gaseous Au(CO) (name: carbonylgold) was studied in B2GP-PLYP-D3(BJ)//ωB97X-D3(BJ) (remark: not checked against measurements), where its vertical ionization energy equals 7.97 eV, its adiabatic ionization energy equals 7.57 eV, its vertical electron affinity equals 1.41 eV, its adiabatic electron affinity equals 1.68 eV and its anion vertical detachment energy equals 2.19 eV.
Within PBE0-D3(BJ)//ωB97X-D3(BJ), gaseous SiH3Me (name: methylsilane) (remark: not checked against measurements) is found to have a vertical ionization energy of 11.53 eV and an adiabatic ionization energy of 10.33 eV.
Within ωB97M-V//ωB97X-D3(BJ), gaseous HfCl3(NHMe) (name: trichloro(methylamido)hafnium) (remark: not checked against measurements) is found to have a vertical ionization energy of 9.67 eV, an adiabatic ionization energy of 9.05 eV, a vertical electron affinity of 0.03 eV, an adiabatic electron affinity of 0.64 eV and an anion vertical detachment energy of 2.05 eV.
gaseous NiCl2(NCMe) (name: (acetonitrile)dichloronickel) was studied in r2SCAN-D4//ωB97X-D3(BJ) (remark: not checked against measurements), where its vertical ionization energy equals 9.11 eV, its adiabatic ionization energy equals 9.31 eV, its vertical electron affinity equals 1.80 eV, its adiabatic electron affinity (the anion is in loosely held pieces) equals 2.19 eV and its anion vertical detachment energy (the anion is in loosely held pieces) equals 3.28 eV.
Within ωB97M-V//ωB97X-D3(BJ), gaseous MoCl2(NCMe)2 (name: bis(acetonitrile)dichloromolybdenum) (remark: not checked against measurements) is found to have a vertical ionization energy of 6.67 eV and an adiabatic ionization energy of 6.20 eV.
gaseous SnH2(C2H4) (name: (ethylene)dihydridotin) was studied in B2GP-PLYP-D3(BJ)//ωB97X-D3(BJ) (remark: not checked against measurements), where its vertical ionization energy equals 8.16 eV, its adiabatic ionization energy equals 7.71 eV, its adiabatic electron affinity (the anion is in loosely held pieces) equals 0.67 eV and its anion vertical detachment energy (the anion is in loosely held pieces) equals 1.21 eV.
Within CCSD(T)//ωB97X-D3(BJ), gaseous IrH(PF3) (name: hydrido(trifluorophosphine)iridium) (remark: not checked against measurements) is found to have a vertical ionization energy of 8.37 eV, an adiabatic ionization energy of 8.09 eV, a vertical electron affinity of 1.10 eV and an anion vertical detachment energy of 3.21 eV.
gaseous CuCp(CO) (name: carbonyl(cyclopentadienyl)copper) was studied in r2SCAN-D4//ωB97X-D3(BJ) (remark: not checked against measurements), where its vertical ionization energy equals 8.05 eV and its adiabatic ionization energy equals 7.96 eV.
Within PBE0-D3(BJ)//ωB97X-D3(BJ), gaseous SnOF2 (name: difluorooxotin) (remark: not checked against measurements) is found to have a vertical ionization energy of 11.03 eV, an adiabatic ionization energy of 10.64 eV, a vertical electron affinity of 1.82 eV, an adiabatic electron affinity of 3.11 eV and an anion vertical detachment energy of 4.01 eV.
gaseous SnMe(OH)3 (name: trihydroxo(methyl)tin) was studied in PBE0-D3(BJ)//ωB97X-D3(BJ) (remark: not checked against measurements), where its vertical ionization energy equals 10.35 eV, its adiabatic ionization energy equals 9.80 eV, its adiabatic electron affinity equals 0.45 eV and its anion vertical detachment energy equals 1.99 eV.
Within ωB97M-V//ωB97X-D3(BJ), gaseous CCl3O (name: trichloromethoxy radical) (remark: not checked against measurements) is found to have a vertical ionization energy of 11.46 eV, an adiabatic ionization energy (the cation is in loosely held pieces) of 8.19 eV, a vertical electron affinity of 3.70 eV and an anion vertical detachment energy of 5.52 eV.
Within B2GP-PLYP-D3(BJ)//ωB97X-D3(BJ), gaseous AuCl2 (name: gold dichloride) (remark: not checked against measurements) is found to have a vertical ionization energy of 10.91 eV, a vertical electron affinity of 4.38 eV, an adiabatic electron affinity of 4.47 eV and an anion vertical detachment energy of 4.66 eV.